Within r²SCAN, an H atom (neighbours Ga at 1.63 Å (which has 3 O), In at 2.29 Å (4 O), In at 2.34 Å (5 O); nearest O at 2.64 and 2.65 Å) at an O vacancy holding one H (charge +1; as H on metal; the missing O was bonded to 2 In, 1 Ga and 1 Zn; nearest metals Ga at 1.8 Å, In at 2.2 Å, In at 2.3 Å, Zn at 2.4 Å and In at 3.6 Å) in amorphous InGaZnO₄ generated with a cooling rate of 270 K/ps (remark: such values missed their lab check, which had only other elements; a learned potential made the glass) is found to have a quadrupolar coupling C_Q(²H) of 0.058 MHz and a ηQ of 0.16.